Computed values

compound & space group & case & theory & remark & result \\
\hline
ScCoIr2B2 & Cccm & -2% biaxial strain in the (010) plane & PET-OMat-S (machine-learned potential) & - & minimum optical phonon frequency ω_min at the Γ point (imaginary modes negative) 35.09 cm-1 \\
AgNi₂AlO₄ & I-42m, No. 121 & +2.4% biaxial strain parallel to (110) & DFT (PBEsol) & - & minimum optical phonon frequency ω_min at the Γ point (imaginary modes negative) 55.47 cm-1 \\
beta-SeO₂ & Pmc2₁, No. 26 & -0.8% biaxial strain parallel to (001) & PET-OMat-S+D3(BJ) (machine-learned potential) & - & minimum optical phonon frequency ω_min at the Γ point (imaginary modes negative) 31.54 cm-1 \\
Au2TeS3 & Cc & - & DFT (PBEsol) & - & minimum optical phonon frequency ω_min at the Γ point (imaginary modes negative) 32.12 cm-1 \\
CdZn₂SSe₂ & Cm, No. 8 & uniaxial [100] strain of +1% & DFT (r2SCAN) & - & minimum optical phonon frequency ω_min at the Γ point (imaginary modes negative) 53.80 cm-1; mean electronic dielectric constant ε_∞ 6.168; long-wavelength refractive index n_∞ averaged over polarisation directions 2.484 \\
MgAg₂Al₂ & C2/m, No. 12 & (001) plane strained biaxially by +3.6%, remaining dimensions unchanged & DFT (PBEsol) & - & minimum optical phonon frequency ω_min at the Γ point (imaginary modes negative) 60.82 cm-1 \\
Zr6CuSn & Pm-3 & - & PET-OMat-S (machine-learned potential) & - & minimum optical phonon frequency ω_min at the Γ point (imaginary modes negative) 92.86 cm-1 \\
LiYCl₄ & C2/m, No. 12 & uniaxial strain ∥ [010]: +2%, transverse dimensions constant & HSE06+D3 & - & minimum optical phonon frequency ω_min at the Γ point (imaginary modes negative) 69.46 cm-1 \\
ilmenite-type CaSnO₃ & - & - & DFT (r2SCAN) & - & minimum optical phonon frequency ω_min at the Γ point (imaginary modes negative) 157.7 cm-1 \\
WSnS4 & P-6m2 & - & HSE06+D3(BJ) & - & minimum optical phonon frequency ω_min at the Γ point (imaginary modes negative) 29.39 cm-1 \\
K₂HgTe₂ & I4/mmm, No. 139 & - & MACE-MPA-0 (machine-learned potential) & doubtful: it relaxed to a cell whose proportions differ from the given one's by over 8% & minimum optical phonon frequency ω_min at the Γ point (imaginary modes negative) 16.12 cm-1 \\
BaZnTe2O7 & Ama2 & - & hybrid DFT (HSE06) & - & minimum optical phonon frequency ω_min at the Γ point (imaginary modes negative) 58.96 cm-1 \\
CdTlAs₃O₆ & R3, No. 146 & - & hybrid DFT (HSE06) & - & minimum optical phonon frequency ω_min at the Γ point (imaginary modes negative) 38.69 cm-1 \\
In₅GaAsPSb₄ & Cm, No. 8 & uniaxial [100] strain of -0.5% & PET-MAD-S 1.6 (machine-learned potential) & - & minimum optical phonon frequency ω_min at the Γ point (imaginary modes negative) 36.88 cm-1 \\
SrLa₂SnO₆ & R3, No. 146 & - & DFT (PBEsol) & - & minimum optical phonon frequency ω_min at the Γ point (imaginary modes negative) 108.8 cm-1; mean electronic dielectric constant ε_∞ 4.375; long-wavelength refractive index n_∞ averaged over polarisation directions 2.091; optical anisotropy Δn (n_e − n_o) -0.064 \\
hcp Al & P63/mmc & +1.6% uniaxial strain along [0001] & EAM (force field) & - & minimum optical phonon frequency ω_min at the Γ point (imaginary modes negative) 126.7 cm-1 \\
CoAuCu & P3m1, No. 156 & +1% biaxial strain parallel to (11-20) & MACE-MPA-0 (machine-learned potential) & - & minimum optical phonon frequency ω_min at the Γ point (imaginary modes negative) 64.20 cm-1 \\
L12 CrPt₃ & - & -1.5% biaxial strain parallel to (001) & DFT (PBEsol) & - & minimum optical phonon frequency ω_min at the Γ point (imaginary modes negative) 120.6 cm-1 \\
BeCdZn₂Se₄ & R3m, No. 160 & - & DFT (r2SCAN) & - & minimum optical phonon frequency ω_min at the Γ point (imaginary modes negative) 33.53 cm-1; mean electronic dielectric constant ε_∞ 6.257; long-wavelength refractive index n_∞ averaged over polarisation directions 2.501 \\
SrAl₂C₂ & P-3m1, No. 164 & -1% biaxial strain parallel to (0001) & DFT (r2SCAN) & - & minimum optical phonon frequency ω_min at the Γ point (imaginary modes negative) 144.6 cm-1; isotropic average of the lattice thermal conductivity tensor at room temperature 23.14 W/mK; phonon thermal conductivity κ_ph in the plane normal to c at room temperature 27.13 W/mK; κ_ph ∥ c at room temperature 15.14 W/mK; mean κ_lat of the monoisotopic crystal at room temperature 23.34 W/mK \\
SrAg₄Sb₂ & R-3m, No. 166 & - & DFT (PBEsol) & - & minimum optical phonon frequency ω_min at the Γ point (imaginary modes negative) 44.22 cm-1 \\
Ra2LaBiO6 & C2/m & - & PET-MAD-S 1.6 (machine-learned potential) & - & minimum optical phonon frequency ω_min at the Γ point (imaginary modes negative) 68.71 cm-1 \\
GaAl₂PSb₂ & P3m1, No. 156 & +3.6% biaxial strain parallel to (0001) & DFT (r2SCAN) & - & minimum optical phonon frequency ω_min at the Γ point (imaginary modes negative) 50.76 cm-1 \\
HfZr₃I₈ & R3m, No. 160 & - & r2SCAN+D3(BJ) & - & minimum optical phonon frequency ω_min at the Γ point (imaginary modes negative) 69.40 cm-1 \\
Mg₄Pt₃AuGa₂ & C2, No. 5 & - & DFT (r2SCAN) & - & minimum optical phonon frequency ω_min at the Γ point (imaginary modes negative) 49.71 cm-1 \\
Cr7Ir & I4/mmm & - & DFT (PBEsol) & doubtful & minimum optical phonon frequency ω_min at the Γ point (imaginary modes negative) 129.8 cm-1 \\
cubic BaFeO₃ & - & - & DFT (r2SCAN) & doubtful & minimum optical phonon frequency ω_min at the Γ point (imaginary modes negative) 49.23 cm-1 \\
ScAuF₄ & P4/mmm, No. 123 & - & r2SCAN+D3(BJ)-ATM & - & minimum optical phonon frequency ω_min at the Γ point (imaginary modes negative) 38.01 cm-1; mean electronic dielectric constant ε_∞ 3.359; long-wavelength refractive index n_∞ averaged over polarisation directions 1.833 \\
LaPbSbO₆ & P312, No. 149 & (11-20) plane strained biaxially by +2%, remaining dimensions unchanged & DFT (PBEsol) & - & minimum optical phonon frequency ω_min at the Γ point (imaginary modes negative) 93.88 cm-1; mean electronic dielectric constant ε_∞ 4.571; long-wavelength refractive index n_∞ averaged over polarisation directions 2.138 \\
V2S3 & R-3c & at 2 GPa & DFT (PBEsol) & - & minimum optical phonon frequency ω_min at the Γ point (imaginary modes negative) 144.3 cm-1 \\
Ga4PN2Sb & R3m & - & PET-OMAD-S (machine-learned potential) & doubtful: the cells may differ in a second way, such as a distortion that only some of them made, so their differences needn't come from the stated change & minimum optical phonon frequency ω_min at the Γ point (imaginary modes negative) 21.60 cm-1 \\
AlB2-type NbB2 & P6/mmm & - & hybrid DFT (HSE06) & - & minimum optical phonon frequency ω_min at the Γ point (imaginary modes negative) 430.4 cm-1 \\